Task: estimate the HISS result for near-interfacial interstitial C in a stack of nitrided SiO2 on the polar faces of 4H-SiC (0.6 Å into the amorphous SiO2 from interface 2, the C face, (000-1), of 4H-SiC against nitrided SiO2, bonded to 2 C at charge +2, bonded to 1 C + 3 Si at charge -2) (remark: one site in one model; one charge is only metastable; includes a wider rearrangement of the stack; the defect moves or rebonds away from this site; not converged with the cell's size; its depth differs with its charge; the same calculation in HSE06 missed its lab check).
Answer: thermodynamic charge-state transition energy (+2/+1) measured from the valence band top of 4H-SiC -1.41 eV

Q: What does r²SCAN give for a Si dangling bond with three C back-bonds where P replaces the Si, near an Al2O3/4H-SiC(0001) interface (0.9 Å into the 4H-SiC from interface 1, the Si face, (0001), of 4H-SiC against Al2O3) (remark: one site in one model; the same calculation in HSE06 missed its lab check)?
A: The thermodynamic charge-state transition energy (+1/0) measured from the valence band top of 4H-SiC is 0.29 eV.